DFT results

At the r2SCAN level, a Zn atom (bonded to 4 O; 2.80 Å from the defect) at interstitial H (charge -1; as a hydroxyl; nearest metals In at 2.5 Å, Zn at 2.6 Å, In at 2.8 Å, Zn at 2.8 Å and Zn at 2.8 Å) in amorphous InGaZnO4 of low density (4.75 g/cm³) (remark: such values missed their lab check; a learned potential made the glass; metals trap two of the electrons, and in HSE06 such forms are almost never as stable as charge +1; includes a lasting rearrangement of the glass) shows a ⁶⁷Zn NMR quadrupolar coupling parameter C_Q of -16.4 MHz and an EFG asymmetry parameter η of 0.40.